Calculated properties

The (100) surface of MgZnO2 in Pmmn (6.1 Å film) was studied in PBE (remark: doubtful: the cells may differ in a second way, such as a distortion that only some of them made, so their differences needn't come from the stated change), where its electron affinity equals 2.77 eV.
Within PBE, neutral antisite tantalum on the niobium sublattice in TaNb2N3 in R32 (-1% biaxial strain in the (0001) plane, 24-atom supercell) is found to have a computed gap between filled and empty levels of 0.000 eV.
The (001) face of TiB in Pnma (film thickness 4.5 Å) was studied in LDA, where its density of states within about 0.2 eV of the Fermi level equals 1.023 states/eV per atom.
The (001) face of CoNiAl2 in P21 (film thickness 18.3 Å) was studied in vdW-DF-cx (remark: doubtful: it includes the strain energy of another functional's geometry), where its surface energy equals 2.83 J/m².
Within PBE, the (110) face of anatase-type ZrO2 (film thickness 5.7 Å) (remark: doubtful: it includes the strain energy of another functional's geometry) is found to have a surface energy of 1.32 J/m². Experimentally, ZrO2 (amorphous) has a mean surface energy of 0.7 J/m² (surface enthalpy, derived from calorimetric data).
Lithium on the magnesium site in Mg2ZnO3 in I4/mmm (25% Li doping, +1.6% biaxial strain in the (001) plane) was studied in LDA, where its computed widest gap near the Fermi level equals 3.023 eV and its computed gap between filled and empty levels equals 0.000 eV.
Rb5H4Cl in I4/mmm was studied in PBE, where its lattice constant a equals 10.61 Å, its lattice constant c equals 6.215 Å, its density equals 2.217 g/cm³, its mean distance to the nearest neighbour equals 2.934 Å and its shortest distance between two atoms equals 2.891 Å.
HfZr2SnO8 in P-42m was studied in PBE, where its bulk modulus equals 211 GPa.
S substituting for P (site 4 of 5) in B6P5As in Cm (1 in 15) was studied in PBEsol (remark: doubtful), where its substitution energy equals 1.54 eV.
Within optB88-vdW, a sheet of Mo3SSe5 in Cm (2 layers) (remark: doubtful) is found to have an electron affinity of 3.82 eV.
The (11-20) face of GeSi5 in P3m1 (H-terminated 7.8 Å slab) was studied in WC, where its computed band gap equals 1.16 eV.
The (010) face of Ta2Mo2AsP3 in Cm (film thickness 6.6 Å) was studied in PBEsol, where its density of states within about 0.2 eV of the Fermi level equals 0.571 states/eV per atom.